{"compound": "FeGa3 (001) surface", "space_group": "P4_2/mnm, #136", "system": "6.5 Å thick film", "method": "DFT-PBEsol", "surface energy [J/m2]": 1.89}
{"compound": "Ag2ZnSiSe4", "space_group": "I-4", "system": "(100) surface, 12.0 Å film", "method": "DFT-PBE", "surface energy [J/m2]": 0.35}
{"compound": "AlBP2 (010) surface", "space_group": "Cm, #8", "system": "8.3 Å thick film", "method": "DFT-PBEsol", "surface energy [J/m2]": 0.85}
{"compound": "rhombohedral Sb (0001) surface", "system": "11.0 Å thick film", "method": "DFT-PBE", "remark": "doubtful: it includes the strain energy of another functional's geometry", "surface energy [J/m2]": 0.12}
{"compound": "WTiN2 (10-10) surface", "space_group": "P-3m1, #164", "system": "4.9 Å thick film", "method": "DFT-PBEsol", "surface energy [J/m2]": 2.23}
{"compound": "wurtzite GaAs (11-20) surface", "system": "8.0 Å thick film", "method": "PW91", "surface energy [J/m2]": 0.48, "experimental value": "GaAs (zinc-blende, F-43m): surface energy = 0.86 J/m² ((110) face)"}
{"compound": "Pt3NiAl6 (11-20) surface", "space_group": "P3m1, #156", "system": "8.3 Å thick film", "method": "DFT-PBE", "remark": "doubtful: it includes the strain energy of another functional's geometry", "surface energy [J/m2]": 1.48}
{"compound": "ordered Mg0.6Zn0.4O (100) surface", "space_group": "C2/m, #12", "system": "12.9 Å thick film", "method": "TPSS", "remark": "doubtful: it includes the strain energy of another functional's geometry", "surface energy [J/m2]": 2.72}
{"compound": "CuAl2-type AgIn2 (101) surface", "system": "6.6 Å thick film", "method": "PET-MAD-S 1.6 (machine-learned potential)", "surface energy [J/m2]": 0.58}
{"compound": "Pd", "space_group": "Fm-3m", "system": "(001) surface, 5.9 Å film", "method": "DFT (LDA)", "remark": "doubtful: it includes the strain energy of another functional's geometry", "surface energy [J/m2]": 2.18, "experimental value": "Pd (fcc, Fm-3m): mean surface energy = 2.1 J/m²"}
{"compound": "alpha-quartz SiO2 (0001) surface", "space_group": "P3_221, #154", "system": "10.9 Å thick film", "method": "DFT-PBE", "remark": "doubtful: it includes the strain energy of another functional's geometry", "surface energy [J/m2]": 2.30, "experimental value": "SiO2 (quartz, P3121): mean surface energy = 0.78 J/m² (powder)"}
{"compound": "In3PAsSb (11-20) surface", "space_group": "P3m1, #156", "system": "4.4 Å thick film", "method": "PET-MAD-S 1.6+D3(BJ) (machine-learned potential)", "surface energy [J/m2]": 0.56}
{"compound": "WGe2 (001) surface", "space_group": "I4/mmm, #139", "system": "8.3 Å thick film", "method": "PET-OMAD-S (machine-learned potential)", "surface energy [J/m2]": 1.66}
{"compound": "Mg2ZnS3 (11-20) surface", "space_group": "P-3m1, #164", "system": "7.3 Å thick film", "method": "DFT-PBEsol", "surface energy [J/m2]": 0.78}
{"compound": "NbMnP", "space_group": "Pnma", "system": "(010) surface, 5.4 Å film", "method": "DFT (LDA)", "remark": "doubtful: it includes the strain energy of another functional's geometry", "surface energy [J/m2]": 3.30}
{"compound": "TiV3O8 (001) surface", "space_group": "Immm, #71", "system": "9.8 Å thick film", "method": "DFT-PBEsol", "remark": "doubtful: it includes the strain energy of another functional's geometry", "surface energy [J/m2]": 0.64}
{"compound": "NbP", "space_group": "I41md", "system": "(110) surface, 3.5 Å film", "method": "DFT (LDA)", "remark": "doubtful: it includes the strain energy of another functional's geometry", "surface energy [J/m2]": 2.52}
{"compound": "ordered Hf0.5Ti0.5N (11-20) surface", "space_group": "P-6m2, #187", "system": "9.0 Å thick film", "method": "PET-MAD-S 1.6 (machine-learned potential)", "surface energy [J/m2]": 2.79}
{"compound": "YHg (110) surface", "space_group": "Pm-3m, #221", "system": "15.6 Å thick film", "method": "DFT-r2SCAN", "surface energy [J/m2]": 1.01}
{"compound": "delafossite CuYO2", "space_group": "R-3m", "system": "(11-20) surface, 3.5 Å film", "method": "DFT-PBEsol", "surface energy [J/m2]": 0.86}
{"compound": "FeCo3 (110) surface", "space_group": "P4/mmm, #123", "system": "5.3 Å thick film", "method": "CHGNet 0.3.0 (machine-learned potential)", "surface energy [J/m2]": 1.64}
{"compound": "Mg2Pb (111) surface", "space_group": "Fm-3m, #225", "system": "15.9 Å thick film", "method": "DFT-r2SCAN", "remark": "doubtful: it includes the strain energy of another functional's geometry", "surface energy [J/m2]": 0.46}
{"compound": "Sc2In2AlN5 (010) surface", "space_group": "Imm2, #44", "system": "9.1 Å thick film", "method": "DFT-PBE", "surface energy [J/m2]": 0.85}
{"compound": "AlTaO4 (001) surface", "space_group": "P2/c, #13", "system": "4.9 Å thick film", "method": "DFT-r2SCAN", "surface energy [J/m2]": 1.53}
{"compound": "Fe3Co", "space_group": "Cmmm", "system": "(010) surface, 6.0 Å film", "method": "DFT-r2SCAN", "remark": "doubtful: it includes the strain energy of another functional's geometry", "surface energy [J/m2]": 2.58}
{"compound": "AlCu (11-20) surface", "space_group": "P-6m2, #187", "system": "8.3 Å thick film", "method": "DFT (LDA)", "remark": "doubtful: it includes the strain energy of another functional's geometry", "surface energy [J/m2]": 1.30}
{"compound": "PtNiCu2 (110) surface", "space_group": "Pmm2, #25", "system": "6.3 Å thick film", "method": "DFT-PBE", "remark": "doubtful: it includes the strain energy of another functional's geometry", "surface energy [J/m2]": 1.76}
{"compound": "Au (111) surface", "space_group": "Fm-3m, #225", "system": "21.6 Å thick film", "method": "DFT (LDA)", "remark": "doubtful: it includes the strain energy of another functional's geometry", "surface energy [J/m2]": 1.30, "experimental value": "Au (fcc, Fm-3m): mean surface energy = 1.4 J/m²"}
{"compound": "Au6Cu", "space_group": "R-3m", "system": "(11-20) surface, 5.8 Å film", "method": "EAM (force field)", "surface energy [J/m2]": 1.49}
{"compound": "face-centered cubic Cd (001) surface", "system": "11.3 Å thick film", "method": "revPBE+D3(BJ)", "surface energy [J/m2]": 1.04, "experimental value": "Cd (phase not stated): mean surface energy = 0.67 J/m² (573 K)"}
{"compound": "Cs2PdPt2Se4 (110) surface", "space_group": "Fmmm, #69", "system": "8.6 Å thick film", "method": "DFT-PBEsol", "surface energy [J/m2]": 0.83}
{"compound": "MgHgSeTe (11-20) surface", "space_group": "R3m, #160", "system": "6.7 Å thick film", "method": "SevenNet-0 (machine-learned potential)", "surface energy [J/m2]": 0.24}